CsMnCr(CN)6 (F-43m): calculated and measured properties

Curie temperature. Calculations give 111 K with r2SCAN. In the lab it is 90 K (Prussian blue analogue, ferrimagnetic ordering temperature).